First-principles data

Bi₂MnSc₆ in P6̄2m, Si_{Bi}, Si doping level: 25%
functional: hybrid DFT (HSE06)
density of states within about 0.4 eV of the Fermi level: 0.291 states/eV per atom
spin polarisation near the Fermi level: 16.47 %
net spin moment of the cell: 2.385 μB
largest spin moment on one atom: 4.012 μB

VPd3 in Pm-3m
functional: DFT (LDA)
remark: not the ground state
density of states within about 0.4 eV of the Fermi level: 1.024 states/eV per atom
spin polarisation near the Fermi level: 71.54 %
largest spin moment on one atom: 1.172 μB

V3Co in Pm-3n, Ca substituting for V, 1 in 24
functional: DFT (r2SCAN)
density of states within about 0.4 eV of the Fermi level: 0.882 states/eV per atom

Pd2CuIn in P3m1
functional: DFT (r2SCAN)
density of states within about 0.4 eV of the Fermi level: 0.504 states/eV per atom

ZnLaSi in P6₃/mmc
functional: SG4
density of states within about 0.4 eV of the Fermi level: 0.624 states/eV per atom

Y2Rh3Ge in R-3m
functional: DFT (r2SCAN)
density of states within about 0.4 eV of the Fermi level: 0.505 states/eV per atom

BiTi₃ in C2, neutral V_{Ti} (11-fold site), 32 atoms per supercell
functional: hybrid DFT (HSE06)
density of states within about 0.4 eV of the Fermi level: 0.658 states/eV per atom

AuPtCa₂ in Amm2, Zr_{Ca} (next to 4 Au and 3 Pt), substitution level 1/12
functional: DFT (r2SCAN)
density of states within about 0.4 eV of the Fermi level: 0.434 states/eV per atom